Simulation summary

formula & space group & system & functional & calculated E$_{gap}$ [eV] \\
\hline
rhombohedral LaAgSeTe(11$\bar{2}$0) surface & R$\bar{3}$m & t$_{film}$ = 11.8 Å & r²SCAN & 1.86 \\